Simulation summary

- ordered ZnS0.8Te0.2 [R3m], at p = 1.5 GPa: TASK calculated E_gap 1.6 eV
- Al2GaP2As [P3m1]: DFT-PBEsol (remark: without LO-TO splitting) highest optical phonon frequency at Γ 432 cm-1
- PdCaCl5 [C2/c]: DFT-PBEsol atomic volume 25 A^3/atom
- W3IrPt2 [P4/mmm], on the lattice of Nb3IrPt2: hybrid DFT (HSE06) D(E) averaged from about 0.2 eV below to about 0.2 eV above E_F 0.441 states/eV per atom
- ordered Ge0.5Si0.5O2 [Cmmm]: rigid-ion Morse (force field) atomic volume 9 A^3/atom
- HfPtO4 [I41md]: DFT (r2SCAN) calculated E_gap 1.5 eV
- CuLaTe [P-6m2], keeping the LaPdTe lattice: DFT-PBEsol D(E) averaged from about 0.2 eV below to about 0.2 eV above E_F 0.256 states/eV per atom, mean magnitude of the group velocity on the Fermi surface 3.331 10⁵ m/s, unscreened plasma energy averaged over polarisation directions 1.659 eV, in-plane Drude plasma frequency 1.722 eV, ω_p ∥ c 1.525 eV, ⟨ρλ⟩ (orientational average) 73.44 10⁻¹⁶ Ω m²
- Cs5AgCl4 [I4/mmm], on the lattice of Cs5AgBr4: hybrid DFT (HSE06) calculated direct gap E_g,dir 1.976 eV
- PdFe4V [F-43m]: rev-vdW-DF2 (remark: doubtful) enthalpy of formation -0.1 eV/atom
- ordered Ga0.25Al0.75As0.25P0.5Sb0.25 [Cm]: optPBE-vdW electron effective mass m* 0.15 m0
- ordered PbGe0.5Si4.5 [P3m1]: OFR2 enthalpy of formation 0.2 eV/atom
- Cs2CaCl4 [I4/mmm]: DFT-PBEsol enthalpy of formation -2.3 eV/atom
- Al2InNP2 [P3m1], at p = 16 GPa: DFT (r2SCAN) a-axis lattice constant 3.600 Å, cell parameter along the c axis 8.802 Å, ρ 4.113 g/cc, average distance from each atom to its closest neighbor 2.089 Å, shortest P–neighbor distance in the first coordination shell 2.237 Å, longest P bond length in the first coordination shell 2.429 Å
- CaSe [R3m]: GW (G₀W₀@HSE06) calculated direct gap E_g,dir 4.450 eV [experiment: CaSe (NaCl structure, Fm-3m): smallest direct gap = 4.9 eV (2 K, at X)]
- Al2MgSe4 [Fd-3m]: DFT-PBEsol enthalpy of formation -1.0 eV/atom
- ordered KTe0.5Se1.5 [Cc]: DFT (LDA) (remark: doubtful) directional harmonic mean hole mass ⟨1/m_h*⟩⁻¹ 1.533 m0